First-principles data

anatase TiO₂, Zn_Ti, net spin 1 μB at charge +1 and 0 μB at charge 0 / HSE (remark: the same atoms are lower as another defect; the host also self-traps holes; from an extrapolated curve; such barriers missed their lab check, and real ones can be far lower) / classical h⁺ capture barrier (CCD curve crossing, q_initial = 0) 0.04 eV / hole capture barrier from Marcus theory (initial charge state 0) 0.04 eV
Ti₂CN (space group I4₁/amd, no. 141), V_N–Cl complex, Cl next to 6 Ti and 8 C and 4 N / r2SCAN+rVV10 on rescaled r2SCAN geometries (remark: not checked against measurements; the lowest interstitial has a host atom off its site, which may take a high barrier to reach; in the undisturbed crystal it would dissolve less, bind to vacancies much more strongly and perhaps move faster; the small cell strains the interstitial, raising its energy) / interstitial Cl–vacancy binding energy without zero-point correction (positive = attractive) 6.29 eV / E_b(Cl–vacancy) for interstitial Cl (positive = bound, incl. r²SCAN ZPE) 6.29 eV
amorphous Ga-Zn oxide (Ga:Zn = 5:1), O atom (bonded to 3 Ga; 2.39 Å from the defect) at interstitial H (charge +1; as a hydroxyl; nearest metals Ga at 2.4 Å, Ga at 2.5 Å, Ga at 2.9 Å, Ga at 3.0 Å and Ga at 3.0 Å) / r²SCAN (remark: not checked against measurements; a learned potential made the glass; without the cell's charged background, about 0.2 eV higher per unit of positive charge; with the core hole its sign may differ) / initial-state O 1s core-level binding energy shift relative to the O average in the defect-free film -0.11 eV / initial-state O 1s core-level binding energy shift relative to the same atom in the defect-free structure 0.16 eV
bimolecular surface step from Al(N(CH₃)₂)2* + Ti(CH₃)Cl₃* to Al(N(CH₃)₂)2Cl* + Ti(CH₃)Cl₂* on Al₃Ti(110) terminated by Al atoms / harmonic transition-state theory on r2SCAN+rVV10//rev-vdW-DF2 (remark: the same calculation in rev-vdW-DF2 missed its lab check on barriers) / log10(k_f/s⁻¹) at 200 °C, per site at unit coverages 5.0 / log10(k_f/s⁻¹) at 300 °C, per site at unit coverages 6.3 / log10(k_f/s⁻¹) at 400 °C, per site at unit coverages 7.3
MgZnO₂ in space group Pmc2₁ with 3.12% Sb substitution on the Mg sublattice, 6.6×10²⁰ cm⁻³, ordered alloy, periodic array of neutral dopants, at the undoped r2SCAN lattice, no spin-orbit coupling / LAK on r2SCAN geometries (remark: not checked against measurements) / height of the Fermi level above the conduction band bottom for rigid-band doping of the pure crystal to the same free-electron density 0.740 eV / density of states at E_F with the host bands unperturbed and E_F shifted to give the same electron concentration 1.6e+21 per eV per cm³
polar orthorhombic (Pca21) HfO2 with La on 6.25% of the cation sites and compensating vacancies on 1.56% of the O sites, (001) film at -2% biaxial strain, one quasi-random Hf30La2O63 cell, uniform polarization reversal with oxygen crossing the cation planes, through Pbcm / LDA (remark: not checked against measurements) / barrier height for polarization switching 143.0 meV per formula unit / energy difference between the reversed and initial states at fixed dopant positions 4.5 meV per formula unit / P_s = ΔP/2 along the c axis 66.2 μC/cm²
amorphous GaZnO_x (Ga/Zn = 2/1), O atom (bonded to 2 Ga and 1 Zn; 3.30 Å from the defect) at interstitial H (charge +1; as a hydroxyl; nearest metals Ga at 2.5 Å, Ga at 2.6 Å, Ga at 2.7 Å, Zn at 2.9 Å and Ga at 2.9 Å) / HSE06 on r2SCAN geometries (remark: such values missed their lab check; a learned potential made the glass; includes a lasting rearrangement of the glass) / oxygen-17 quadrupolar coupling C_Q 5.31 MHz
CH on Se's site in free-standing monolayer 1T-HfSe2 / HSE (remark: a carrier spreads over the cell; such sites, shapes and spins missed their lab check) / total magnetic moment (spin only) in charge state 0 1 μB
the reaction RuF5* → RuF4* + F* on Ru/Si-terminated CsCl-type RuSi(110) precovered with 10.3 H per nm², 0.97 nm² cell / r2SCAN+rVV10//rev-vdW-DF2 (remark: the same calculation in rev-vdW-DF2 missed its lab check on clean surfaces' barriers; the layer rearranges into a higher form than its reference, and a lower one may exist; it may split as it lands; the barrier may be far too high, as the path may not begin at the reactant's lowest pose; the barrier may be far too high, as the top wasn't joined to the reactant; no saddle, as the path falls straight to the products) / barrier along the proposed path, relative to the adsorbed reactant 0.46 eV
OsSi (space group Pm-3m), free-standing 1.46 nm thick (110) film, 7 atomic layers, 300 K, current along [001] / RPBE on rescaled r2SCAN geometries (remark: not checked against measurements) / ballistic conductance per unit width G/W 11.8 G₀/nm / ballistic electrical conductance divided by cross-section area 0.622 ×10¹⁵ S/m² / ballistic conductance per unit area normalised by its bulk value 1.36 / σ/σ_bulk (same constant τ) 0.792
reaction Rh(EtCp)(chd)* → Rh(cyclo[C(CHCH3)CHCHCHCH])(chd)* + H* on Rh(211) precovered with 7.9 NH per nm², 1.78 nm² cell, chd: 1,3-cyclohexadiene / RPBE//rev-vdW-DF2 (remark: it binds differently on the clean surface) / change in apparent activation energy relative to the clean surface, both measured from the gas phase 1.38 eV
amorphous GaZnO_x (Ga/Zn = 1/2), O atom (bonded to 1 Ga and 3 Zn; 2.89 Å from the defect) at interstitial H (charge +1; as a hydroxyl; nearest metals Zn at 2.3 Å, Zn at 2.4 Å, Ga at 2.5 Å, Zn at 2.5 Å and Zn at 2.5 Å) / r²SCAN (remark: such values missed their lab check; a learned potential made the glass) / oxygen-17 quadrupolar coupling C_Q -2.30 MHz / electric field gradient asymmetry parameter 0.03
Rh_i in amorphous Al₂SiO₅, charge +1, Fermi level at mid-gap, mean over cells' lowest sites / HSE06 on r2SCAN geometries (remark: not checked against measurements; a learned potential made the glass) / insertion energy relative to an isolated Rh atom -2.38 eV
N₂H₄ on Ru(101̄5) precovered with C(CH2)3 (trimethylenemethane) at 2.2 per nm², 1.35 nm² cell, tmm: trimethylenemethane / rev-vdW-DF2 (remark: this method missed its lab check on clean surfaces; the layer rearranges into a lower form than its reference; the layer has a lower arrangement that the search missed; the search may have missed a lower arrangement of the layer) / adsorption energy ΔE_ads (exothermic negative) -1.81 eV
hydroxylated monoclinic HfO₂(1̄11) surface bearing 2.3 terminal OH, 2.3 bridging OH and 2.3 H₂O per nm², reaction O-H* + Hf(NEtMe)4 → O-Hf(NEtMe)3* + HNEtMe (first ligand exchange), 1.31 nm² cell / HSE06-D3(BJ)//r2SCAN+rVV10 (remark: r2SCAN+rVV10 missed its lab check on barriers; other bonds change too; the path ends above the lowest product, and the step's own rise may be far lower) / overall activation energy (maximum energy increase from any state to any later state, including desorption) 0.70 eV
Fe at the Σ5 (210)[001] symmetric tilt grain boundary in bcc Mo, one solute atom per 0.89 nm² / GGA-PBEsol (remark: only its sign in r2SCAN was checked against measurements) / Rice-Wang ΔW_sep per solute, no solute migration to a better surface site after cleavage (< 0 embrittling) 0.35 eV
Mo3Al (space group Pm-3n), Cr3Si-type structure, in shear on (001) along [110], other stresses relaxed / RPBE (remark: the same calculation in r2SCAN missed its lab check) / ideal shear strength (ISS) taken as the first peak in true stress 20.3 GPa
A-La₂O₃, Hf_La–Si_La complex, charge +2, atom: O with 1 Si at 1.68 Å, 1 Hf at 2.17 Å and 2 La at 2.55 Å, 1.7 Å from the defect / r2SCAN ΔSCF (remark: such values missed their lab check) / O 1s XPS chemical shift vs. the equivalent site in the defect-free crystal 1.68 eV / O 1s binding energy minus its site-averaged value in the defect-free lattice 1.81 eV / initial-state O 1s binding-energy shift with respect to the corresponding site in the pristine crystal 0.97 eV / final-state contribution to the O 1s core-level shift relative to the same site in the perfect crystal 0.71 eV
the reaction AlH2F* → AlH2* + F* on Al-terminated D023-ZrAl3(110) / harmonic transition-state theory on r2SCAN+rVV10//rev-vdW-DF2 (remark: the same calculation in rev-vdW-DF2 missed its lab check on barriers) / log10 k_fwd (s⁻¹) at 200 °C 6.8 / log10 k_fwd (s⁻¹) at 300 °C 7.9 / log10 k_fwd (s⁻¹) at 400 °C 8.7 / log₁₀(k_−1/s⁻¹), reverse step, per site with θ = 1 for each reacting adsorbate, T = 300 °C 9.7 / reactive sticking coefficient at 300 °C (log10) 0.0
reaction Ta((CH3)3CN)(HN(CH3)2)(N(CH3)2)(NH2)* → Ta((CH3)3CN)(N(CH3)2)(NH2)* + HN(CH3)2* on N-terminated ε-TaN(10-11) / r2SCAN+rVV10//rev-vdW-DF2 (remark: this method puts whole depositions too far uphill) / reaction energy for separately adsorbed reactants and products -1.28 eV
Pca2_1 Hf₀.₅Zr₀.₅O₂ (010) slab in vacuum (4 cation layers), polar axis c, Hf and Zr in alternate planes, with 2 H2O taken up on each face per 27 Å² cell / one-shot HSE06 on r2SCAN+rVV10 orbitals and geometries (remark: not checked against measurements; the bare film is only metastable; sensitive to the arrangement of H) / ΔIP vs. bare film (bulk VBM reference, mean of both surfaces) -0.49 eV
2×1-reconstructed Si₀.₅Ge₀.₅(100) with one H on each dimer atom, modified by adding O at 6.5 per nm², recoil ejection of SiHO2 from the surface, kick along the outward normal to the group SiHO2 as a whole with ligands that it shared with its neighbours, which has 1 Si-O, 1 O-Ge and 1 O-Si bonds to the surface and whose Si lies 1.21 Å below the highest atom, 1.22 nm² cell at 0 K / r²SCAN / silicon–oxygen bond length to the surface before the kick 1.64 Å / oxygen–germanium bond length to the surface before the kick 1.82 Å / oxygen–silicon bond length to the surface before the kick 1.62 Å / d_Si–H (intragroup, before kick) 1.47 Å / average intra-group Si-O bond length before the kick 1.62 Å / pre-recoil total Bader charge of the fragment -0.63 e
amorphous In-Ga-Zn-O (In:Ga:Zn = 2:1:2), Zn atom (bonded to 4 O at 1.96 to 2.00 Å), defect-free, quenched sample 6 / r²SCAN (remark: such values missed their lab check; a learned potential made the glass) / ⁶⁷Zn quadrupolar coupling constant C_Q 11.9 MHz / electric field gradient asymmetry parameter 0.75
Al–ligand bond scission on Al-terminated Ni₂Al₃(101̄1) (Al(CH₃CH(CH₂)CH₃)F₂* → AlF₂* + CH₃CH(CH₂)CH₃*) / harmonic transition-state theory on rev-vdW-DF2 (remark: this method missed its lab check on barriers) / log10 k_fwd (s⁻¹) at 200 °C 6.0 / log10 k_fwd (s⁻¹) at 300 °C 7.2 / log10 k_fwd (s⁻¹) at 400 °C 8.0 / log₁₀(k_−1/s⁻¹), reverse step, per site with θ = 1 for each reacting adsorbate, T = 300 °C 8.6 / reactive sticking coefficient at 300 °C (log10) 0.0